DFT results

Crystal & Symmetry & measured & Method & Result \\
\hline
Zr2La2O5S2 & I4/mmm, no. 139 & - & r²SCAN & calculated direct gap E_g^dir 2.65 eV \\
hexagonal Ge2Sb2Te5 & - & optical gap 0.5 eV (hexagonal) & r2SCAN+rVV10 & calculated direct gap E_g^dir 0.30 eV; calculated band gap with SOC 0.00 eV \\
In2ZnTeSe3 & P1, no. 1 & - & r2SCAN+rVV10 & calculated direct gap E_g^dir 1.24 eV; calculated band gap with SOC 1.14 eV \\
In2TeS5 & P1, no. 1 & - & r2SCAN+rVV10 & calculated direct gap E_g^dir 2.11 eV; calculated band gap with SOC 1.94 eV \\